Calculations on cubic gallium antimonide (-1% biaxial strain in the (001) plane) with HSE yield a volume of 29 Å³/atom.